Simulation summary

| Formula | Symmetry | Theory | Bulk modulus [GPa] |
|---|---|---|---|
| Mg$_{2}$NF | I4$_{1}$/amd | DFT (r2SCAN) | 113 |
| HgGeSe | Imm2 | r2SCAN+rVV10 | 49 |
| Zn$_{3}$Se$_{2}$S | Cc | r2SCAN+rVV10 | 72 |
| SnSc$_{15}$Ge$_{32}$ | Cm | DFT (r2SCAN) | 80 |
| Ta2Si | I4/mcm | DFT (r2SCAN) | 229 |
| Pt$_{3}$Ac | Pm$\bar{3}$m | DFT (r2SCAN) | 140 |
| HfAu2Zn | Fm-3m | DFT (r2SCAN) | 154 |
| Y$_{5}$BS$_{4}$ | I4/m | r2SCAN+rVV10 | 95 |
| CsSbO3 | R-3 | r2SCAN+rVV10 | 48 |
| InHf | P4/mmm | DFT (r2SCAN) | 107 |
| ScSbS3 | Pnma | r2SCAN+rVV10 | 39 |
| Mn$_{6}$Sr$_{12}$O$_{23}$ | P$\bar{1}$ | r2SCAN+U+rVV10 | 131 |
| ScBiO$_{4}$ | I4$_{1}$md | DFT (r2SCAN) | 162 |
| thorium tetraboride (ThB$_{4}$) | P4/mbm | r2SCAN+rVV10 | 207 |
| ZnS$_{2}$O$_{6}$F$_{2}$ | R$\bar{3}$ | DFT (r2SCAN) | 13 |
| A15 Mo$_{3}$Ge | - | DFT (r2SCAN) | 253 |
| SnHf$_{2}$Sb$_{3}$ | Pmn2$_{1}$ | r2SCAN+rVV10 | 97 |
| HoKO$_{2}$ | R$\bar{3}$m | DFT (r2SCAN) | 93 |
| Mo$_{31}$SbO$_{48}$ | R3 | r2SCAN+U | 194 |
| Ga$_{2}$Ru$_{3}$La$_{5}$ | I2$_{1}$3 | DFT (r2SCAN) | 75 |
| Rb2Pt(CN)4 | Imma | r2SCAN+rVV10 | 22 |
| CuHf$_{2}$P | P2$_{1}$/m | DFT (r2SCAN) | 166 |
| ThGeSe | I4/mmm | DFT (r2SCAN) | 95 |
| L12 Ni3Ge | Pm-3m | DFT (PBEsol) | 219 |